At the r2SCAN+U level, Ac2MgCoO6 (Fm-3m) shows a paramagnetic Curie–Weiss temperature of -8.5 K.
According to r2SCAN+rVV10 shifted to the HSE06 gap, Rb3GaS3 (C2/m) has an index of refraction at 589 nm for light polarized 33° from the c-axis of 1.91, a RI at 589 nm (along b) of 1.97 and a RI at 589 nm (vibration direction 47° from a) of 1.99.
At the r²SCAN level, SrRuSn2 (P21/m) shows a calculated energy gap of 0.00 eV.
According to r²SCAN, W2AlSi (P4mm) has a plasma frequency ω_p of 3.88 eV, an rms Fermi velocity ⟨v_F²⟩^(1/2) of 5.62 ×10⁵ m/s, a resistivity–mean free path product (ρλ) of 19.6 ×10⁻¹⁶ Ω m², a minimum plasma energy ħω_p of 2.06 eV, an ω_p,max of 4.52 eV and a ρ_0λ along the best axis of 14.7 ×10⁻¹⁶ Ω m².